Calculated properties

Q: What does DFT-r2SCAN give for Ba16GdSc15O40 (space group Pm)?
A: The bulk modulus is 103 GPa.

Task: estimate the DFT-PBEsol result for NaCu₄Sb (space group F4̄3m).
Answer: shear modulus 52 GPa and Young's modulus 133 GPa

Q: What does DFT-r2SCAN give for the (112) HfZr₃O₈ surface (space group P1̄)?
A: The semilocal electron affinity is 2.92 eV and the semilocal ionisation energy is 7.15 eV.

Task: estimate the r2SCAN+rVV10 result for NaIn₆Sb₆ (space group R3̄m).
Answer: formation energy -0.21 eV/atom

Task: estimate the DFT-r2SCAN result for BaPbSi₃O₉ (space group P6̄c2).
Answer: net magnetic moment 0.00 μB/atom

Q: What does DFT-r2SCAN give for Sc2GaTe (space group Cmcm)?
A: The calculated band gap is 0.00 eV.

Q: What does DFT-HSE06 give for LiAlSi₂N₄ (space group Pc)?
A: The formation energy is -1.30 eV/atom.

Q: What does DFT-HSE06 give for KCuS (space group Pnma)?
A: The calculated band gap is 2.97 eV.